First-principles data

amorphous InGaZnO₄ (a-InGaZnO₄), O atom (of a hydroxyl; neighbours Ga at 1.90 Å (which has 4 O), In at 2.25 Å (6 O); H at 0.988 Å; 0.99 Å from the defect) at interstitial H (charge -1; as a hydroxyl; nearest metals Ga at 2.4 Å, In at 2.6 Å, Ga at 2.7 Å, Zn at 2.8 Å and In at 3.3 Å) by r2SCAN ΔSCF (remark: a learned potential made the glass; it may ionize in a larger cell; metals trap two of the electrons, and in HSE06 such forms are almost never as stable as charge +1; without the cell's charged background, about 0.2 eV higher per unit of positive charge) => core-level O 1s binding-energy shift (relative to its element's mean in the defect-free film) 1.40 eV
TaN (tantalum nitride) (space group #187), C bound to the N vacancy, C coordinated by 6 Ta by PBEsol on rescaled r2SCAN geometries (remark: not checked against measurements) => binding energy of interstitial C to the vacancy (positive if they attract, without zero-point energy) 9.12 eV, binding energy of interstitial C to the vacancy (positive if they attract, with zero-point energy from r2SCAN) 9.14 eV
H-transfer step from adsorbed Ru(C₂H₅) to the Ru(101̄5) surface, Ru(C₂H₅)* → Ru(C₂H₄)* + H* by optB88-vdW//rev-vdW-DF2 (remark: this method puts whole depositions too far uphill) => reaction energy (each species adsorbed separately) -0.39 eV
O(2×1)/Mo(110) with threefold-hollow adsorption at θ_O = 0.5, C atom (in C3H7Cl2Si; bonded to 2 H, C and Si) of reacted Si(nPr)Cl3 (split into C3H7Cl2Si (on O) and Cl (on Mo)), θ = 0.89 nm⁻² by RPBE ΔSCF on r2SCAN+rVV10 geometries (remark: its lab check passed, but had no case like this; other products may be lower) => core-level C 1s binding energy (from the Fermi level, calibrated to one measured line) 284.56 eV
Si-doped polar orthorhombic HfO₂ (Pca2₁) with Si on 6.25% of cation sites, (001) epitaxial film, -1% biaxial strain, alloy modeled by one Hf₃₀Si₂O₆₄ SQS by PBEsol (remark: not checked against measurements) => lattice constant a 5.212 Å, lattice constant b 4.938 Å, lattice constant c 5.045 Å
wurtzite-structure AlN containing 12.5 at.% strontium and 12.5 at.% tin relative to total cations, stress-free, Al₃₆Sr₆Sn₆N₄₈ SQS supercell, one configuration by r2SCAN+rVV10 => mean Bader charge of Al 2.49 e, mean Bader charge of Sn 1.99 e, mean Bader charge of Sr 1.41 e, mean Bader charge of N -2.29 e
6-layer WS₂ slab with the stacking sequence AbA BcB AbA BcB AbA BcB, stacking listed bottom to top, anions in uppercase by optB86b-vdW (remark: not checked against measurements) => mean electrostatic potential at layer 2's atoms minus layer 1's (from the bottom) -48.8 mV, mean electrostatic potential at layer 3's atoms minus layer 2's (from the bottom) 56.5 mV, mean electrostatic potential at layer 4's atoms minus layer 3's (from the bottom) -56.4 mV, mean electrostatic potential at layer 5's atoms minus layer 4's (from the bottom) 56.3 mV, mean electrostatic potential at layer 6's atoms minus layer 5's (from the bottom) -64.0 mV
gas-phase reaction LiEt → LiH + C2H4 by transition-state theory on CCSD(T)//PBE0-D3(BJ) (remark: not checked against measurements; the saddle lies below the separated products) => log10 of the high-pressure rate constant in s⁻¹ (200 °C) 3.8, log10 of the high-pressure rate constant in s⁻¹ (300 °C) 5.4, log10 of the high-pressure rate constant in s⁻¹ (400 °C) 6.5
ordered Hf₀.₅Zr₀.₅O₂ (space group #7), Cu_{Hf} defect, polar orthorhombic phase, Hf and Zr in alternate (001) planes, charge -2, spin 1/2, about C1 symmetry, nucleus: Hf with 7 O at 2.04 to 2.30 Å, 3.65 Å from the atom with the most spin by PBEsol on HSE06 geometries => net spin on the atom (in its Voronoi cell) 0.003 electrons
gas-phase dissociation HfEtCl3⁺ → HfCl3 + C2H5⁺ by ωB97M-V//ωB97X-D3(BJ) (remark: not checked against measurements) => dissociation energy at 0 K 2.10 eV
BMe3 adsorbed on bare Si(100), with buckled dimers (p(2×2)), coverage 0.85 per nm², reacted: split into BC2H6 (on Si) and CH3 (on Si), 1 B-C bond opened by rev-vdW-DF2//r2SCAN+rVV10 (remark: the same calculation in r2SCAN+rVV10 missed its lab check; other products may be lower) => reactive adsorption energy from the gas (negative if exothermic) -1.93 eV
bare (110) face of RuAl, surface Ru atom (bonded to 6 Al and 4 Ru, and to O of the adsorbate; level with the adsorbate-free surface's top heavy atom) beside intact adsorbed EtCOOH, θ = 1.00 nm⁻² by PBEsol ΔSCF on r2SCAN+rVV10 geometries (remark: its lab check passed, but had no case like this) => core-level Ru 3d5/2 binding-energy shift (relative to the substrate's own line) 0.02 eV
zinc-blende GaSb (space group F-43m), Mo on Ga's site by r2SCAN+rVV10 => Bader charge of the Mo atom (defect charge +1) 0.59 e, Bader charge of the Mo atom (defect charge 0) 0.54 e
Ca-doped polar orthorhombic Hf₀.₅Zr₀.₅O₂ (Pca2₁) with Ca on 3.12% of cation sites and charge-compensating vacancies on 1.56% of O sites, (111) epitaxial film, -2% biaxial strain, alloy modeled by one Zr₁₆Hf₁₅CaO₆₃ SQS by r²SCAN (remark: not checked against measurements) => lattice constant a 5.221 Å, lattice constant b 5.026 Å, lattice constant c 5.069 Å
cyclo[CCHCH(O)CHCH](ads) on W(110) by rev-vdW-DF2 (remark: some starts fell apart, so it may be short-lived) => net Bader charge on the adsorbate -1.89 e, work function change on adsorption (one adsorbate per 1.14 nm²) -0.51 eV, highest harmonic wavenumber of the adsorbate 3054 cm-1
non-crystalline In–Ga–Zn oxide with [In]:[Ga]:[Zn] = 1:1:2, O atom (bonded to 1 In and 2 Zn; 2.99 Å from the defect) at interstitial H (charge +1; as a hydroxyl; nearest metals Zn at 2.2 Å, Zn at 2.5 Å, In at 2.6 Å, In at 2.8 Å and In at 2.8 Å) by LAK on r2SCAN geometries (remark: such values missed their lab check; a learned potential made the glass) => quadrupole coupling C_Q of ¹⁷O 5.52 MHz
GaN (gallium nitride), Auᵢ defect, M_tot = 0 μ_B at q = +1, M_tot = 1 μ_B at q = 0, metastable state at q = +1 by r2SCAN + one-dimensional multiphonon theory with HSE06 coupling (remark: one vibration describes it poorly; other routes probably dominate; such values missed their lab check badly, and real capture can be far faster) => direct multiphonon capture cross-section at 300 K (electron capture at charge +1) 3.6e-17 cm²
the reaction MoO2Br2* + H* → MoO2Br* + HBr* on Si-terminated hexagonal MoSi2(10-11) by harmonic transition-state theory on RPBE//rev-vdW-DF2 => log10 of the forward rate constant in s⁻¹ (200 °C, per site at unit coverages) -0.6, log10 of the forward rate constant in s⁻¹ (300 °C, per site at unit coverages) 1.9, log10 of the forward rate constant in s⁻¹ (400 °C, per site at unit coverages) 3.7, log10 of the backward rate constant in s⁻¹ (300 °C, per site at unit coverages) 7.5
reaction Ni(dmap)* + H* → Ni* + Hdmap* on Ni-terminated δ-Ni2Si(100) (axes b < a < c), Hdmap: 1-dimethylamino-2-propanol, dmap: 1-dimethylamino-2-propoxide by RPBE//rev-vdW-DF2 (remark: this method puts whole depositions too far uphill) => reaction energy (each species adsorbed separately) 0.22 eV
clean Cu(111) vs. amorphous SiO₂ with 4.1 OH/nm², initial uptake of dichlorobis(cyclopentadienyl)hafnium after the inhibitor aniline (100 Pa; a full layer wherever it stays), 10 Pa precursor partial pressure by transition-state theory on rev-vdW-DF2//r2SCAN+rVV10 (no better than guessing on published processes) (remark: this method missed its lab check on sticking probabilities; first steps on ideal surfaces, not a film's selectivity; one patch of a glass that a learned potential made; the limits are for a further step that takes 1 s or no time; the reference surface relaxed to a lower form; the slab has a lower form; this approach missed its lab check on selectivity; uptake on Cu(111) may be too low; uptake on SiO2 may be too low) => lower limit of log10 of the uptake rate on Cu(111) over that on SiO2 (150 °C) -6.3, lower limit of log10 of the uptake rate on Cu(111) over that on SiO2 (250 °C) -6.2, lower limit of log10 of the uptake rate on Cu(111) over that on SiO2 (350 °C) -4.9, upper limit of log10 of the uptake rate on Cu(111) over that on SiO2 (150 °C) 0.6, upper limit of log10 of the uptake rate on Cu(111) over that on SiO2 (250 °C) 0.8, upper limit of log10 of the uptake rate on Cu(111) over that on SiO2 (350 °C) 1.0
perovskite BiAlO3, stress-free, space group R3c, pseudocubic axes a ≤ b ≤ c, single domain at 0 K and fixed strain by r2SCAN+rVV10 with PBEsol's Born charges and ε∞ (remark: not checked against measurements; the cell is polar, so this may be a frozen ferroelectric's response) => permittivity between fields of ±1 MV/cm (along b) 54.7, polarization induced by 1 MV/cm (along b, in the stiffer sense) 4.29 μC/cm², energy density stored at 1 MV/cm (along b, in the stiffer sense) 2.04 J/cm³, polarization induced by 1 MV/cm (along b, in the softer sense) 5.21 μC/cm², energy density stored at 1 MV/cm (along b, in the softer sense) 2.75 J/cm³
non-crystalline In–Ga–Zn oxide with [In]:[Ga]:[Zn] = 2:2:1, Zn atom (neighbours O at 1.95, 1.95, 1.97 and 2.06 Å; H at 2.03 Å; nearest metal Zn at 2.92 Å; 2.03 Å from the defect) at interstitial H (charge 0; as H on metal; nearest metals Zn at 2.0 Å, Zn at 2.1 Å, Ga at 2.8 Å, Zn at 2.9 Å and Ga at 3.0 Å) by LAK on r2SCAN geometries (remark: a learned potential made the glass; this form is never the stable one in HSE06) => net s spin on the atom (in its PAW sphere) -0.008 electrons, net p spin on the atom (in its PAW sphere) -0.006 electrons, net d spin on the atom (in its PAW sphere) 0.029 electrons
gaseous ZrF2(OH)2, name: difluorodihydroxozirconium by r2SCAN-D4//ωB97X-D3(BJ) (remark: not checked against measurements) => vertical ionization energy 11.46 eV, adiabatic ionization energy 11.05 eV
reactant complex of the gas-phase reaction HfCpCl3 + B(OH)(OSiH3)2 → Hf(OB(OSiH3)2)Cl3 + CpH, singlet; second reactant: a molecular model of boron's hydroxyl; surface modeled: silica by ωB97X-D3(BJ) => entropy at 298 K and 1 bar relative to the separated reactants -199.7 J/(mol K), total Hirshfeld charge on the first reactant's atoms -0.07 e
antimony-doped SiGe (F-43m) with a dopant concentration of 8.7×10²⁰ atoms/cm³ (3.7% of the silicon replaced), ordered alloy, neutral dopants in a periodic supercell, undoped r2SCAN lattice parameters, without SOC by TASK on r2SCAN geometries (remark: not checked against measurements) => Fermi level above the conduction band edge (undoped host with as many electrons in rigid bands) 0.265 eV, density of states at the Fermi level (undoped host with as many electrons in rigid bands) 5e+21 per eV per cm³
a-SiO₂ surface with OH coverage of 4.1 nm⁻², etch step (*O)2SiF2 + MeOH(g) → (*O)SiF2(OCH3) + *OH (MeOH breaking the Si-O back bond; once the site has reacted with 1 HF), central Si with r(Si–F) = 1.57, 1.58 Å and r(Si–O) = 1.59, 1.61 Å before reaction, scissile bond 1.61 Å, A_cell = 1.45 nm² by r2SCAN+rVV10 (remark: one patch of a glass that a learned potential made; one site of one small amorphous model; the surface is metastable, as it has a lower form) => calculated gap of the thin slab with its surface states (before the step) 6.33 eV, calculated gap of the thin slab with its surface states (at the transition state) 6.33 eV, calculated gap of the thin slab with its surface states (with the products adsorbed) 6.38 eV
dissociation of adsorbed TiNF into adsorbed TiN and F on N/Ti-terminated TiN(100) by harmonic transition-state theory on optB88-vdW//rev-vdW-DF2 (remark: the same calculation in rev-vdW-DF2 missed its lab check on barriers) => log10 of the forward rate constant in s⁻¹ (200 °C) -5.8, log10 of the forward rate constant in s⁻¹ (300 °C) -2.6, log10 of the forward rate constant in s⁻¹ (400 °C) -0.3, log10 of the backward rate constant in s⁻¹ (300 °C, per site at unit coverages) 6.0
the reaction Ti(CH3)2* → Ti(CH3)* + CH3* on Si-terminated TiSi(210) (axes b < c < a) by harmonic transition-state theory on r2SCAN+rVV10//rev-vdW-DF2 (remark: the same calculation in rev-vdW-DF2 missed its lab check on barriers) => log10 of the forward rate constant in s⁻¹ (200 °C) -0.2, log10 of the forward rate constant in s⁻¹ (300 °C) 2.0, log10 of the forward rate constant in s⁻¹ (400 °C) 3.5, log10 of the backward rate constant in s⁻¹ (300 °C, per site at unit coverages) 9.5
dissociation of adsorbed CH₂NCH into CHNCH* and H* on Si-terminated CoSi₂(111) by harmonic transition-state theory on rev-vdW-DF2 (remark: this method missed its lab check on barriers) => log10 of the forward rate constant in s⁻¹ (200 °C) 9.3, log10 of the forward rate constant in s⁻¹ (300 °C) 10.0, log10 of the forward rate constant in s⁻¹ (400 °C) 10.6, log10 of the backward rate constant in s⁻¹ (300 °C, per site at unit coverages) 9.5
a-HfO₂ with a surface OH coverage of 6.7 per nm², reaction [C6H5N]H* + HfCp2Me2 → [C6H5N]Hf(C5H5)2Me* + CH4 (HfCp2Me2 = bis(cyclopentadienyl)dimethylhafnium) at a full inhibitor layer of aniline (bound by aniline + OH* → C6H6N* + H2O; 4.2 per nm²), less one molecule per cell,, lateral cell area 1.19 nm², under 10 Pa of gas by transition-state theory on HSE06-D3(BJ)//r2SCAN+rVV10 (remark: not checked against measurements; one patch of a glass that a learned potential made; with estimated vibrations) => Arrhenius activation energy of the reaction from the adsorbed state (250 °C) 1.78 eV, log10 of the rate constant of the reaction from the adsorbed state in s⁻¹ (250 °C) -6.3, log10 of the reverse rate constant in s⁻¹ (250 °C) 1.2, log10 of the reaction probability per collision (250 °C) -17.0
TiAlN2 (space group I41/amd), Cu migration by the vacancy mechanism, an ordered alloy, on N's site, paired with a vacancy of N by HSE06 on r2SCAN geometries (remark: not checked against measurements; a hybrid on so coarse a k-mesh is unreliable in a metal; activation energies built on it missed their lab check) => migration barrier (in all three dimensions) 3.70 eV
a-Al₂O₃ with a surface OH coverage of 7.2 per nm², reaction Mo(MeCp)(CO)2(NO) → Mo(MeCp)(CO)(NO)* + CO (Mo(MeCp)(CO)2(NO) = dicarbonyl(methylcyclopentadienyl)(nitrosyl)molybdenum) at a full inhibitor layer of bis(dimethylamino)dimethylsilane (bound by SiMe2(NMe2)2 + H* → SiC4H12N* + C2H7N; 1.8 per nm²), lateral cell area 1.11 nm², under 10 Pa of gas by transition-state theory on rev-vdW-DF2//r2SCAN+rVV10 (remark: not checked against measurements; an unconfirmed saddle; one patch of a glass that a learned potential made; the slab has a lower form; with estimated vibrations) => log10 of the net rate per site in s⁻¹, ignoring competing reactions (150 °C) -22.9, log10 of the net rate per site in s⁻¹, ignoring competing reactions (250 °C) -19.1, log10 of the net rate per site in s⁻¹, ignoring competing reactions (350 °C) -16.4